[r2SCAN+rVV10//rev-vdW-DF2] the reaction Mo(NH2)(HI)I3* → Mo(NH2)I3* + HI* on Mo/N-terminated β-Mo2N(001) (remark: the same calculation in rev-vdW-DF2 missed its lab check; the program warned about an electronic state; may include the slab's own magnetism; only an estimate, as no saddle converged; the top lies below the separated reactants or products): activation barrier from the adsorbed reactant = -0.03 eV
[r2SCAN ΔSCF on r2SCAN+rVV10 geometries] bare β-Si3N4(0001), C atom (in C6H17N2Si; bonded to 2 H and Si, and to Si of the surface) of reacted SiMe2(NMe2)2 (split into C6H17N2Si (on N and Si) and H (on N)), coverage 0.67 per nm² (remark: not checked against measurements; the surface is metastable, as it has a lower form; other products may be lower): core-level C 1s binding-energy shift (relative to C bonded to 3 H and Si in gaseous SiMe2(NMe2)2) = -0.30 eV, initial-state part of the C 1s shift (relative to C bonded to 3 H and Si in gaseous SiMe2(NMe2)2) = 1.54 eV, final-state (screening) part of the C 1s shift (relative to C bonded to 3 H and Si in gaseous SiMe2(NMe2)2) = -1.84 eV
[RPBE on rescaled r2SCAN geometries] Sc-Al compound ScAl in No. 221, freestanding (100) thin film (t = 2.87 nm), 17-atomic-layer slab, Al termination on both surfaces, 300 K, current ∥ [010] (remark: not checked against measurements): ballistic conductance per width = 14.1 G₀/nm, ballistic conductance per cross-sectional area = 0.377 ×10¹⁵ S/m², ratio to the bulk's ballistic conductance per area = 0.993, ratio to the bulk's conductivity (at the same constant relaxation time) = 0.970
[r2SCAN] added Zn atom in a-La2Si2O7, q = +2, average of the lowest-energy sites of the cells (remark: this method missed its lab check; a learned potential made the glass): distance from Zn to its nearest atom = 1.92 Å
[PBEsol] transgranular (lattice) diffusion of N in fcc Ag (remark: the same calculation in r2SCAN missed its lab check): migration barrier of the interstitial N = 0.66 eV
[HSE06] H_i near Al2O3/In-terminated InAs(001), 2.0 Å into the InAs from interface 2, the lower cation-terminated (001) face of InAs against Al2O3, bonded to 1 As at charge +1, bonded to 1 In at charge -1 (remark: one site in one model): net spin moment (charge state +1) = 0.00 μB, length of the H atom's shortest bond, to As (charge state +1) = 1.509 Å, intrinsic atomic orbital (IAO) charge of the H atom (charge state +1) = 0.03 e
[RPBE//r2SCAN+rVV10] NiF2(110), reaction Ni* + F* + Ga(NMe2)3(g) → Ni(NMe2)* + GaF(NMe2)2(g) at a top Ni atom (originally bonded to 5 F), 1.20 nm² cell (remark: not checked against measurements): reaction energy of the ligand's uptake = 0.68 eV
[r2SCAN] dinickel silicide in No. 62, diffusion of interstitial sodium, b is the shortest and c the longest lattice vector (remark: not checked against measurements; the whole cell distorts, so it may depend on the cell's size): migration barrier (along [010]) = 1.40 eV, migration barrier (in all three dimensions) = 1.90 eV, solution energy at the highest saddle (against bulk Na) = 6.73 eV
[r2SCAN] quartz-type germania, oxygen divacancy (V_O–V_O), q = +2 (remark: such values missed their lab check; an unsure alignment): initial-state Ge 2p binding-energy shift from the perfect crystal (one atom 0.9 Å from the defect's centre) = -0.06 eV, initial-state O 1s binding-energy shift from the perfect crystal (mean over 2 atoms 2.4 Å from the defect's centre) = 0.03 eV, initial-state O 1s binding-energy shift from the perfect crystal (mean over 2 atoms 3.0 Å from the defect's centre) = 0.66 eV, initial-state O 1s binding-energy shift from the perfect crystal (one atom 3.8 Å from the defect's centre) = 0.80 eV, initial-state O 1s binding-energy shift from the perfect crystal (mean over 2 atoms 3.9 Å from the defect's centre) = 1.23 eV, initial-state Ge 2p binding-energy shift from the perfect crystal (one atom 4.3 Å from the defect's centre) = 1.53 eV
[LAK on r2SCAN geometries] amorphous In-Ga oxide (In:Ga = 1:2), O atom (bonded to 2 In and 2 Ga at 1.93 to 2.32 Å) (the lower in coupling of 2 such), defect-free, quenched sample 4 (remark: such values missed their lab check; a learned potential made the glass): quadrupole coupling C_Q of ¹⁷O = 1.89 MHz
[DD-PBE0 on HSE06 geometries] h-boron nitride in No. 194, defect pair of beryllium incorporated on the boron sublattice and beryllium incorporated on the boron sublattice (Be_B–Be_B), at the measured lattice, charge +1, spin 3/2, about C1 symmetry, nucleus: B with 3 N at 1.43 to 1.45 Å, 1.43 Å from the atom with the most spin: isotropic ¹¹B hyperfine coupling a = -8.87 MHz, axial ¹¹B hyperfine coupling b (A∥ = a + 2b) = 1.39 MHz, quadrupole coupling eQVzz/h of ¹¹B = 3.88 MHz, net spin on the atom (in its Voronoi cell) = 0.002 electrons
[r2SCAN+rVV10] β-Ga2O3(001) slab in vacuum (5 cation layers, bulk space group C2/m), indexed with a = 12.2 Å, b = 3.0 Å, c = 5.8 Å, no adsorbates (remark: not checked against measurements): magnitude of the difference between its faces' vacuum levels = 1.31 eV
[r2SCAN on r2SCAN+rVV10 geometries] fluorosilicate glass (SiOF) with 7% F (modelled as Si36F8O68), reaction Si-O + H2S → Si-SH + H-O of one molecule with one Si-O bond, at one 1.61 Å bond picked as typical, with the attacked Si bonded to 4 O, and the leaving O to 2 Si at an angle of 168° to the bond (remark: the same calculation in r2SCAN+rVV10 missed its lab check on reaction energies; the glass is a bond-switching model): reaction energy (from the free gas and the empty glass, negative if favourable) = 1.31 eV
[r2SCAN] wurtzite aluminum nitride in No. 186, nitrogen–aluminum divacancy (V_N–V_Al), total spin moment of 1 μB in the -1 charge state and 0 μB in the -2 charge state (remark: such values missed their lab check): relaxation energy (charge -1, from the geometry of charge -2) = 0.62 eV, Huang Rhys factor (charge -1, from the geometry of charge -2) = 13, effective phonon energy (charge -1, along the -1/-2 configuration coordinate) = 37 meV, relaxation energy (charge -2, from the geometry of charge -1) = 1.14 eV, Huang Rhys factor (charge -2, from the geometry of charge -1) = 23, effective phonon energy (charge -2, along the -1/-2 configuration coordinate) = 45 meV
[rev-vdW-DF2] Al(C2H5)3 coadsorbed with a pre-existing acetylacetonate adlayer (1.2 acac per nm²) on an Al/Ni-terminated NiAl(110) slab, 1.64 nm² cell, acac: acetylacetonate: shortest bond from adsorbate Al to surface Ni = 2.42 Å, shortest bond from adsorbate Al to surface Al = 2.84 Å, shortest bond from adsorbate C to surface Al = 2.15 Å, longest Al-C bond length within the adsorbate = 2.40 Å, C-C bond length within the adsorbate = 1.53 Å
[r2SCAN+rVV10] Mn/Rh(111) (single adatom, B step, triangular microfacet) (remark: this method missed its lab check on metal adatoms; the slab's magnetism may be an artefact): adsorption energy at the step's foot, from the free atom (negative if bound) = -4.440 eV